Calculated properties

Within mBJ, GaAl5N6 (P31m) (-2% biaxial strain in the (11-20) plane) is found to have a calculated smallest direct gap of 4.917 eV. Within r²SCAN+D3(BJ), Al₃As₂Sb (I4̄m2) (under uniaxial strain of +0.75% in the [001] direction) is found to have a calculated smallest direct gap of 1.620 eV. Within HSE06+D4, ordered Mg₀.₁₂₅Zn₀.₈₇₅O (Pm) (under uniaxial strain of +0.8% in the [010] direction) is found to have a calculated smallest direct gap of 2.655 eV. SnWS3Se (P3m1) was studied in HSE06 (remark: doubtful: the step to a band edge, which was taken from another method's bands, may not hold here), where its calculated smallest direct gap equals 1.743 eV. Within GW (G₀W₀@PBE), hexagonal InGaO3 (P63/mmc) (+3% uniaxial strain along [0001]) is found to have a calculated smallest direct gap of 2.994 eV. In the lab, unstrained InGaO3 (β-Ga2O3 type, C2/m) shows a band gap of 3.3 eV (approximate). MgSiO3 (C2/m) (-1.5% biaxial strain in the (100) plane) was studied in PBE0@PBE, where its calculated smallest direct gap equals 7.963 eV. Measurements on unstrained MgSiO3 (enstatite, Pbca) find a band gap of 8.8 eV (300 K, normal-incidence specular reflectance). alpha-CsCl (ε_biax = +0.5% in the (111) plane) was studied in PBE0@PBE, where its calculated smallest direct gap equals 7.426 eV. Measurements on unstrained CsCl (Pm-3m) find a band gap of 8.4 eV (approximate, exciton absorption not clearly separated, optical absorption). GeSi₂N₄ (Cc) (under uniaxial strain of -1% in the [001] direction) was studied in PBE+D3(BJ), where its calculated smallest direct gap equals 3.595 eV. Within LDA, PbSbAsO₆ (P312) (ε_biax = +2.4% in the (0001) plane) is found to have a calculated smallest direct gap of 1.920 eV. Within HSE06@PBE, Pb2BiTaO6 (Amm2) (+0.8% biaxial strain in the (001) plane) is found to have a calculated smallest direct gap of 2.958 eV. Within HSE06@PBE, Al₈C₄S₃O (R3m) (ε_biax = +1.5% in the (0001) plane) is found to have a calculated smallest direct gap of 1.274 eV. ordered In₀.₅Al₀.₅N (R3̄m) (+1% biaxial strain in (0001), no Poisson relaxation) was studied in PBEsol, where its calculated smallest direct gap equals 2.126 eV. As measured, In0.5Al0.5N (alloy, wurtzite, P63mc) has an optical gap of 2.56 eV (film, sputtered on sapphire, degenerate n-type 10^20-10^21 cm-3, Burstein-Moss shifted). ordered Mg₀.₅Cd₀.₅Se (R3m) was studied in HSE06, where its calculated smallest direct gap equals 2.224 eV. InGa4P5 (R3m) was studied in PBE0, where its calculated smallest direct gap equals 2.728 eV. Within PBE, CsLuC₂O₆ (C2/c) (under uniaxial strain of +2% in the [100] direction) is found to have a calculated smallest direct gap of 4.497 eV. Within GLLB-SC, 3R-MoS₂ (R3m) (2 GPa) is found to have a calculated smallest direct gap of 2.064 eV.